Computed values

## LaHg2 (P6/mmm)
r2SCAN+rVV10 results
formation energy from the elements: -0.6 eV per atom

## monoclinic Al₂Mg₃N₄ (#15)
DFT (r2SCAN) results
density: 3.13 g/cm3
formation energy ΔEcp relative to the most competing phases: 97 meV per atom
cohesive energy of the solid: 4.64 eV per atom
measured: Al2Mg3N4 (hexagonal): density = 3.05 g/cm³

## orthorhombic Zr₄YN₆ (#63), dilute La impurity
DFT (r2SCAN) results
solution energy of La relative to its pure element: -2.82 eV
La solution enthalpy at saturation: 0.14 eV
La-induced volume change per dopant atom: 5.5 Å³

## tetragonal Al₄GeSb₂Se(102) (#121)
r2SCAN+rVV10 results
VBM depth below vacuum: 5.2 eV